Computed values

Task: estimate the OFR2 result for TiGaB [P-6m2] (+0.5% biaxial strain in the (0001) plane).
Answer: volume 12.2 Å³/atom

Task: estimate the DFT (r2SCAN) result for wurtzite CdSe (+1% (10-10) biaxial strain, out-of-plane dimension fixed).
Answer: theoretical band gap 1.03 eV
As measured, unstrained CdSe (P63mc) has a band gap of 1.7 eV (300 K).

Task: estimate the hybrid DFT (HSE06) result for FeNaI4 [I-4, no. 82].
Answer: formation energy -0.85 eV/atom

Q: What does BEEF-vdW give for SnPb3Se4 [C2/m, no. 12]?
A: The formation energy is -0.56 eV/atom.

Q: What does HLE17 give for YGaF6 [R-3] (on the lattice of InGaF6)?
A: The theoretical smallest direct gap is 8.664 eV.

Q: What does SCAN+rVV10 give for Tl2AsF5 [I4mm, no. 107]?
A: The volume is 18.3 Å³/atom.

Q: What does HSEsol give for CoSn-type InNi?
A: The density of states within about 0.2 eV of the Fermi level is 0.339 states/eV per atom.

Task: estimate the DFT (PBEsol) result for MgLa2ZrO6 [R3].
Answer: formation energy -3.36 eV/atom

Task: estimate the DFT (r2SCAN) result for ordered Cs0.4K0.6Cl0.2I0.8 [Immm, no. 71].
Answer: hole mass (harmonic mean over directions) 1.849 m_e and highest zone-centre vibration of the computed cell 138.6 cm⁻¹

Task: estimate the BEEF-vdW result for RhCoIr2Ba2B4 [C222, no. 21].
Answer: theoretical band gap 0.00 eV

Q: What does r²SCAN+rVV10 give for Co2MnVTa2 [C2/m, no. 12] (remark: doubtful)?
A: The formation energy is -0.19 eV/atom.

Q: What does DFT (PBEsol) give for Y2Se3 [P21/m] (remark: doubtful)?
A: The static dielectric constant is 14.9.

Q: What does hybrid DFT (HSE06) give for Ga4InAs3NSb [Cm, no. 8] (remark: doubtful: it includes the strain energy of another functional's geometry)?
A: The formation energy is -0.26 eV/atom.

Q: What does optB86b-vdW give for Co2MnLa [R-3m, no. 166]?
A: The net magnetic moment is 0.95 μB/atom.

Q: What does DFT (r2SCAN) give for BaAs [P-62m]?
A: The lowest optical phonon at the zone centre (negative if imaginary) is 67.81 cm⁻¹, the mean lattice thermal conductivity at 300 K is 2.155 W/(m K), the lattice thermal conductivity across the c axis at 300 K is 2.222 W/(m K), the lattice thermal conductivity along the c axis at 300 K is 2.021 W/(m K) and the mean lattice thermal conductivity at 300 K with a single isotope of each element is 2.160 W/(m K).

Task: estimate the DFT (r2SCAN) result for PdTe [Cmcm, no. 63].
Answer: density of states within about 0.2 eV of the Fermi level 0.413 states/eV per atom, mean Fermi velocity 5.772 10⁵ m/s, Drude plasma energy (mean over directions) 4.557 eV and resistivity times mean free path, ρλ (mean over directions) 17.17 10⁻¹⁶ Ω m²

Q: What does EAM (force field) give for CoPt2Ni [P2/m]?
A: The lowest optical phonon at the zone centre (negative if imaginary) is 71.57 cm⁻¹.

Q: What does DFT (PBEsol) give for ordered Cd0.25Hg0.25Zn0.5S [P-42m, no. 111] (+1.8% [110]/[001] shear strain)?
A: The lowest optical phonon at the zone centre (negative if imaginary) is 41.20 cm⁻¹.

Q: What does hybrid DFT (HSE06) give for ordered Li0.5Na0.5NbS3 [Pmm2, no. 25]?
A: The theoretical smallest direct gap is 1.032 eV.

Q: What does PET-OMat-S (machine-learned potential) give for AlCuCoTa [Pmm2, no. 25] (remark: without LO-TO splitting)?
A: The highest zone-center phonon frequency is 340 cm-1.

Q: What does hybrid DFT (HSE06) give for Ni2CuGa [P4/mmm] (+6.75% shear strain between [110] and [001]) (remark: without LO-TO splitting)?
A: The highest zone-center phonon frequency is 292 cm-1.

Task: estimate the MS2 result for PdSr2 [Fm-3m, no. 225] (remark: doubtful: it includes the strain energy of another functional's geometry).
Answer: formation energy -0.30 eV/atom

Task: estimate the GFN1-xTB (tight binding) result for Sn6O [P-31m, no. 162].
Answer: elastic constant C44 26.29 GPa, Poisson's ratio (Hill average) 0.432, longitudinal speed of sound in a polycrystal 4.803 km/s, transverse speed of sound in a polycrystal 1.659 km/s and elastic Debye temperature 214.0 K

Task: estimate the DFT (PBEsol) result for PdRb2F5 [P4/mmm, no. 123].
Answer: density of states within about 0.2 eV of the Fermi level 0.066 states/eV per atom